{"compound": "Ce3PbB", "space_group": "Pm-3m", "method": "PBE", "V/N [Å³/atom]": 27}
{"compound": "PdVS2", "space_group": "P6_3/mmc", "method": "r2SCAN", "V/N [Å³/atom]": 16}
{"compound": "TlSbO4", "space_group": "I4_1md", "method": "r2SCAN+rVV10", "V/N [Å³/atom]": 13}
{"compound": "Y5Co2", "space_group": "C2/c", "method": "PBE", "V/N [Å³/atom]": 25}
{"compound": "rock-salt MgSe", "space_group": "Fm-3m", "method": "PBE", "V/N [Å³/atom]": 21}
{"compound": "KLaRu2O6", "space_group": "R32", "method": "r2SCAN", "V/N [Å³/atom]": 12}
{"compound": "Cu3Mo2Cl9", "space_group": "Cm", "method": "r2SCAN+rVV10", "V/N [Å³/atom]": 21}
{"compound": "MnBe2", "space_group": "Fd-3m", "system": "spin polarisation off", "method": "r2SCAN", "V/N [Å³/atom]": 8}